Relaxed structures from a DFT study of one Sr atom on free-standing monolayer 1T-PtSe2 with two Se vacancies, one in each face and as close as they can be

They can include metastable forms and reference structures, such as a clean host or a free molecule. Learned potentials proposed many of the starting structures, and made any amorphous part.

A slab (Pt16Se30Sr), relaxed in r2SCAN+rVV10:
47
Lattice="14.737 0 0 -7.3685 12.7626 0 0 0 17" pbc="T T F"
Se 0.906 2.652 6.776
Se -0.935 5.855 6.828
Se 0.903 9.049 6.84
Se 12.059 2.549 6.904
Se 4.675 2.692 6.881
Se 2.781 5.861 6.858
Se 6.476 5.868 6.942
Se 10.102 5.872 6.921
Se -2.823 9.065 6.938
Se 4.648 9.068 6.885
Se 2.84 12.243 6.882
Se -4.839 12.255 6.875
Se -1.034 12.251 6.903
Se 8.293 2.621 6.972
Se 8.302 9.172 7.035
Pt 7.716 11.476 7.762
Pt 2.658 1.633 8.108
Pt 0.908 4.774 8.123
Pt -0.697 1.452 8.17
Pt 12.002 4.734 8.165
Pt 4.6 4.789 8.222
Pt -0.937 7.978 8.179
Pt 2.767 7.999 8.173
Pt 0.899 11.177 8.163
Pt 6.418 1.594 8.273
Pt 10.216 1.568 8.259
Pt 8.299 4.771 8.267
Pt -4.605 7.981 8.315
Pt 6.47 7.995 8.257
Pt -2.86 11.165 8.27
Pt 4.618 11.156 8.26
Se 8.308 0.511 9.543
Se 12.167 0.503 9.509
Se -0.875 3.709 9.485
Se 2.709 3.707 9.479
Se -2.723 6.831 9.515
Se 0.907 6.92 9.492
Se 4.586 6.93 9.533
Se -0.93 10.117 9.497
Se 2.71 10.11 9.484
Se 6.475 10.196 9.481
Se 4.463 0.564 9.562
Se 6.436 3.727 9.588
Se 10.185 3.705 9.556
Se 8.281 6.901 9.604
Se -4.212 9.846 9.931
Sr -5.846 12.318 10.224

A slab (Pt16Se30Sr), relaxed in r2SCAN+rVV10:
47
Lattice="14.737 0 0 -7.3685 12.7626 0 0 0 17" pbc="T T F"
Se 11.795 2.724 6.696
Se 8.255 8.882 6.712
Se -4.661 12.217 6.743
Se 0.876 2.606 6.752
Se 4.659 2.693 6.806
Se -0.927 5.838 6.773
Se 2.779 5.852 6.812
Se -2.775 9.041 6.773
Se 0.945 9.054 6.776
Se -0.909 12.246 6.809
Se 8.31 2.649 6.87
Se 6.443 5.88 6.875
Se 10.133 5.856 6.851
Se 4.661 9.111 6.853
Se 2.848 12.248 6.851
Pt 2.728 1.568 8
Pt -0.847 1.572 8.127
Pt 0.912 4.767 8.082
Pt 11.975 4.768 8.124
Pt -0.916 7.979 8.085
Pt 2.788 8 8.119
Pt 10.116 7.994 8.127
Pt -2.779 11.169 8.08
Pt 0.953 11.178 8.118
Pt -6.42 11.251 8.12
Pt 6.428 1.598 8.164
Pt 10.157 1.599 8.191
Pt 4.594 4.77 8.168
Pt 8.292 4.792 8.17
Pt 6.462 8.008 8.196
Pt 4.657 11.202 8.215
Se 4.508 0.505 9.434
Se 2.69 3.646 9.435
Se -0.891 3.697 9.416
Se 0.915 6.919 9.424
Se -4.604 10.15 9.422
Se -0.916 10.095 9.424
Se 8.29 0.517 9.49
Se 12.087 0.556 9.466
Se 6.442 3.721 9.501
Se 10.147 3.735 9.492
Se -2.735 6.931 9.45
Se 4.592 6.925 9.492
Se 8.306 6.928 9.495
Se 2.736 10.09 9.466
Se 6.528 10.206 9.465
Sr 0.698 0.418 10.304

A slab (Pt16Se30Sr), relaxed in r2SCAN+rVV10:
47
Lattice="14.737 0 0 -7.3685 12.7626 0 0 0 17" pbc="T T F"
Se 1.407 2.629 6.612
Se 4.748 2.721 7.224
Se -4.593 12.097 7.183
Se 2.75 5.849 7.32
Se -0.967 5.887 7.328
Se 8.24 8.925 7.281
Se -2.762 9.02 7.338
Se -0.893 12.22 7.344
Se 8.337 2.637 7.411
Se 11.877 2.624 7.383
Se 10.077 5.846 7.357
Se 6.424 5.855 7.377
Se 0.921 9.048 7.361
Se 4.621 9.122 7.436
Se 2.836 12.229 7.486
Pt -0.515 2.566 7.884
Pt 2.773 1.477 8.353
Pt 0.888 4.806 8.627
Pt -6.3 11.063 8.576
Pt -2.765 11.146 8.625
Pt 6.432 1.581 8.672
Pt 4.572 4.748 8.654
Pt 8.258 4.783 8.705
Pt 11.896 4.812 8.668
Pt -0.933 7.983 8.684
Pt 2.752 7.97 8.688
Pt 6.446 7.987 8.71
Pt 10.102 7.992 8.669
Pt 0.936 11.159 8.712
Pt 10.127 1.577 8.828
Pt 4.595 11.133 8.879
Se 2.689 3.563 9.831
Se 4.474 0.534 9.888
Se -0.982 3.732 9.954
Se 6.405 3.703 10.007
Se -2.784 6.934 10.003
Se 0.907 6.873 9.977
Se 4.581 6.885 10.013
Se 8.278 6.918 10.025
Se -4.51 10.089 10.03
Se -0.919 10.101 10.038
Se 6.565 10.172 10.016
Se 8.217 0.503 10.066
Sr -0.16 0.608 10.083
Se 10.101 3.76 10.061
Se 2.641 10.021 10.112
Se 11.629 0.332 10.388

A slab (Pt16Se30Sr), relaxed in r2SCAN+rVV10:
47
Lattice="14.737 0 0 -7.3685 12.7626 0 0 0 17" pbc="T T F"
Se -4.386 12.592 6.88
Se 8.07 8.635 6.976
Se -2.774 9.016 7.02
Se 11.839 2.674 7.097
Se 4.715 2.751 7.14
Se -0.944 5.842 7.148
Se -0.854 12.276 7.137
Se 8.278 2.625 7.203
Se 0.87 2.713 7.165
Se 6.395 5.81 7.236
Se 10.103 5.752 7.154
Se 2.751 5.869 7.238
Se 0.926 9.052 7.169
Se 4.598 9.075 7.303
Pt -5.914 10.852 7.295
Se 2.853 12.198 7.26
Pt -2.757 11.221 8.319
Pt 2.725 1.71 8.428
Pt 10.073 7.897 8.359
Pt -0.959 7.989 8.438
Pt 6.418 1.594 8.528
Pt 10.143 1.579 8.534
Pt -0.969 1.805 8.461
Pt 8.266 4.741 8.522
Pt 0.881 4.82 8.521
Pt 11.958 4.754 8.487
Pt 0.92 11.17 8.51
Pt 4.562 4.776 8.581
Pt 6.369 7.898 8.603
Pt 2.733 8.001 8.565
Pt 4.575 11.151 8.691
Se -4.784 10.19 9.307
Se -1.012 10.108 9.749
Se 4.518 0.514 9.76
Se 10.126 3.705 9.846
Se -2.798 6.946 9.759
Se 8.303 6.873 9.823
Sr -6.919 12.354 9.789
Se 8.277 0.52 9.859
Se 12.06 0.577 9.858
Se 2.67 3.708 9.875
Se 6.42 3.704 9.886
Se -0.929 3.84 9.9
Se 4.52 6.89 9.943
Se 0.833 6.973 9.862
Se 2.634 10.065 9.932
Se 6.181 9.894 10.12

A slab (Pt16Se30Sr), relaxed in r2SCAN+rVV10:
47
Lattice="14.737 0 0 -7.3685 12.7626 0 0 0 17" pbc="T T F"
Se 1.35 2.689 6.876
Se 11.525 2.683 6.981
Se -0.939 5.868 7.017
Se 4.744 2.723 7.143
Se 2.844 5.902 7.135
Se 8.245 8.934 7.096
Se -2.773 9.04 7.146
Se 8.236 2.65 7.237
Se 6.419 5.875 7.205
Se 10.041 5.888 7.152
Se 0.941 9.056 7.168
Se -4.571 12.179 7.157
Se -0.902 12.228 7.237
Pt -0.917 2.228 7.303
Se 4.629 9.154 7.262
Se 2.796 12.223 7.305
Pt 0.978 4.781 8.317
Pt 2.852 1.523 8.421
Pt 11.883 4.79 8.358
Pt -0.922 7.954 8.436
Pt 4.596 4.778 8.529
Pt 8.246 4.805 8.522
Pt 2.773 7.991 8.509
Pt 6.448 8.015 8.535
Pt 10.105 7.993 8.485
Pt -6.278 11.046 8.453
Pt -2.747 11.132 8.517
Pt 6.424 1.579 8.582
Pt 10.03 1.584 8.606
Pt 0.933 11.145 8.565
Pt 4.582 11.167 8.694
Se -0.927 3.546 9.311
Se 0.885 6.848 9.748
Sr -0.126 0.613 9.797
Se 2.709 3.671 9.759
Se 10.112 3.772 9.824
Se -2.742 6.881 9.757
Se 8.28 6.935 9.846
Se 4.551 0.474 9.872
Se 8.232 0.485 9.945
Se 6.425 3.726 9.886
Se 4.597 6.927 9.858
Se -0.908 10.012 9.861
Se 2.669 10.027 9.934
Se -4.501 10.055 9.894
Se 6.543 10.179 9.854
Se 11.664 0.423 10.124

A slab (Pt16Se30Sr), relaxed in r2SCAN+rVV10:
47
Lattice="14.737 0 0 -7.3685 12.7626 0 0 0 17" pbc="T T F"
Sr 6.655 12.421 6.685
Se 0.842 2.611 7.521
Se 4.624 2.693 7.521
Se -0.946 5.867 7.503
Se 2.769 5.863 7.502
Se 10.096 5.854 7.538
Se -2.797 9.054 7.491
Se 0.919 9.062 7.487
Se -4.762 12.234 7.525
Se -0.935 12.266 7.493
Se 11.987 2.646 7.58
Se 8.287 2.681 7.564
Se 6.446 5.854 7.563
Se 4.672 9.118 7.554
Se 8.231 9.074 7.56
Se 2.872 12.269 7.551
Pt 2.697 1.593 8.772
Pt 0.899 4.796 8.806
Pt -0.938 8.003 8.819
Pt 2.761 8.013 8.828
Pt -2.814 11.193 8.787
Pt 0.936 11.191 8.813
Pt 13.808 1.55 8.856
Pt 6.409 1.604 8.866
Pt 10.156 1.609 8.903
Pt -2.754 4.8 8.869
Pt 4.572 4.78 8.871
Pt 8.281 4.797 8.903
Pt -4.624 8.019 8.859
Pt 6.444 8 8.912
Pt 8.181 11.193 8.88
Pt 4.651 11.187 8.986
Se 4.506 0.54 10.131
Se 2.699 3.679 10.141
Se -2.779 6.941 10.139
Se 0.908 6.918 10.125
Se -0.954 10.152 10.107
Se 8.279 0.538 10.171
Se 12.054 0.557 10.225
Se 6.418 3.724 10.211
Se 10.141 3.736 10.216
Se 4.576 6.924 10.183
Se 8.289 6.937 10.216
Se 2.698 10.098 10.181
Se -0.896 3.963 10.315
Se -4.488 10.091 10.258
Se 6.475 10.144 10.258
